Crystal	Space group	Theory	Theoretical min. direct gap [eV]	Theoretical band gap with SOC [eV]
monoclinic K2NaTlSn2O6	Cm	HSE06	3.50	3.42